atomic I on Me-amd/Rh(111) (2.5 Me-amd per nm²), 1.57 nm² cell, Me-amd: N,N'-dimethylacetamidinate by RPBE//rev-vdW-DF2 (remark: the same calculation in rev-vdW-DF2 missed its lab check on clean surfaces; the clean surface's cell may differ in width) -> shift in adsorption energy vs. the clean surface (positive if weaker) 0.19 eV